{"compound": "CdHgCl4", "space_group": "C2/m", "method": "PBE+D3(BJ)", "electron band mass [m_0]": 0.42}
{"compound": "InBAl2As4", "space_group": "Pm, no. 6", "method": "DFT-LDA", "electron band mass [m_0]": 0.33}
{"compound": "orthorhombic perovskite SrZrO3", "space_group": "Pnma, no. 62", "system": "under uniaxial strain of +0.75% in the [010] direction", "method": "rev-vdW-DF2", "electron band mass [m_0]": 0.63}
{"compound": "Ca2ScTaO6", "space_group": "I4/m, no. 87", "method": "RPBE", "remark": "doubtful", "electron band mass [m_0]": 0.91}
{"compound": "CdZnSe2", "space_group": "P-4m2, no. 115", "method": "GGA-PBEsol", "electron band mass [m_0]": 0.07}
{"compound": "Mg2Hg3S4Se", "space_group": "R3m, no. 160", "method": "GGA-PBE", "electron band mass [m_0]": 0.06}
{"compound": "rock-salt BaSe", "space_group": "Fm-3m", "system": "at 0.5 GPa", "method": "r²SCAN", "electron band mass [m_0]": 0.40}
{"compound": "K3Sb2Cl9", "space_group": "P321, no. 150", "method": "DFT-LDA", "electron band mass [m_0]": 0.82}
{"compound": "Sr2HfPbO6", "space_group": "P4/mmm, no. 123", "method": "r²SCAN", "electron band mass [m_0]": 0.24}
{"compound": "BaPbTi2O6", "space_group": "Pmm2, no. 25", "system": "under uniaxial strain of +1% in the [001] direction", "method": "r²SCAN", "remark": "doubtful", "electron band mass [m_0]": 0.74}
{"compound": "AlGa3O6", "space_group": "R3", "system": "-1% biaxial strain in the (0001) plane", "method": "PBE+D3", "electron band mass [m_0]": 0.27}
{"compound": "Li2TaNbO6", "space_group": "R-3", "method": "PW91", "electron band mass [m_0]": 0.60}
{"compound": "K5Cl4I", "space_group": "P4/mmm", "method": "r²SCAN", "electron band mass [m_0]": 0.46}
{"compound": "YAlN2", "space_group": "R-3m", "method": "GGA-PBE", "electron band mass [m_0]": 0.32}
{"compound": "Sr2Br3I", "space_group": "P-6m2, no. 187", "system": "(10-10)-plane biaxial strain: +1.5%", "method": "GLLB-SC", "electron band mass [m_0]": 0.44}
{"compound": "γ-Si3N4", "experimental value": "Si3N4 (amorphous): electron mass 0.5 m_e (film, approximate value)", "method": "r²SCAN", "electron band mass [m_0]": 0.38}
{"compound": "Ta2O5", "space_group": "Pmm2, no. 25", "system": "(001)-plane biaxial strain: +1.2%", "method": "PW91", "electron band mass [m_0]": 0.55}
{"compound": "InGaAl2Se6", "space_group": "R3, no. 146", "system": "shear strain of +3.38% between the [0001] and [1-100] directions", "method": "GGA-PBEsol", "remark": "doubtful: the gap is so narrow that the bands may be inverted", "electron band mass [m_0]": 0.05}
{"compound": "monoclinic ZrO2", "space_group": "P2_1/c, no. 14", "system": "(001)-plane biaxial strain: +3%", "method": "GGA-PBE", "remark": "doubtful", "electron band mass [m_0]": 1.70}
{"compound": "Cu4TiS4", "space_group": "I-42m, no. 121", "system": "(001)-plane biaxial strain: -3%", "method": "GGA-PBEsol", "electron band mass [m_0]": 0.77}
{"compound": "tetragonal perovskite BaTiO3", "experimental value": "electron mass 6.5 m_e", "method": "r²SCAN", "remark": "doubtful", "electron band mass [m_0]": 0.71}
{"compound": "YGaInN3", "space_group": "P3m1, no. 156", "system": "fixed YScInN3 cell", "method": "GGA-PBE", "electron band mass [m_0]": 0.12}
{"compound": "Cd2SSe", "system": "freestanding sheet", "method": "r²SCAN", "electron band mass [m_0]": 0.45}
{"compound": "YSc2InN4", "space_group": "P2/m, no. 10", "system": "under uniaxial strain of +1% in the [001] direction", "method": "GGA-PBEsol", "electron band mass [m_0]": 0.27}
{"compound": "YGaAl4N6", "space_group": "Cm, no. 8", "system": "(001)-plane biaxial strain: +0.5%", "method": "GGA-PBE", "electron band mass [m_0]": 0.28}
{"compound": "GaScO3", "space_group": "C2/m, no. 12", "method": "DFT-LDA", "electron band mass [m_0]": 1.08}
{"compound": "BaCaTi2O6", "space_group": "P4mm", "system": "+3% biaxial strain in the (001) plane", "method": "GGA-PBE", "remark": "doubtful", "electron band mass [m_0]": 0.67}
{"compound": "fergusonite YNbO4", "system": "under uniaxial strain of +0.75% in the [001] direction", "method": "GGA-PBEsol", "remark": "doubtful", "electron band mass [m_0]": 1.34}
{"compound": "3R-WS2", "space_group": "R3m", "method": "DFT-LDA", "electron band mass [m_0]": 0.50}
{"compound": "GeSO3", "space_group": "P21/m", "method": "TPSS", "electron band mass [m_0]": 0.75}
{"compound": "Al4TeSe2S", "system": "freestanding sheet, ΔL/L0 = +4% along the in-plane direction orthogonal to a shortest lattice vector, other dimensions clamped", "method": "PBEsol+D3", "electron band mass [m_0]": 0.51}
{"compound": "LuMgAlC2", "space_group": "P-4m2, no. 115", "method": "optB88-vdW", "electron band mass [m_0]": 0.29}